DFT results

| Compound | Space group | System | Theory | Remark | Result |
|---|---|---|---|---|---|
| neptunium monosulfide | Fm-3m | (001) biaxial strain, ε = +2.4% | HSE06 | doubtful | computed band gap 0.0 eV |
| sodium thioarsenate | I-43m | - | HSE06 | - | density 2.541 g/cm³; mean distance to the nearest neighbour 2.444 Å; lattice constant a 7.085 Å; mean distance from the Na site to its 4 nearest neighbours 2.895 Å |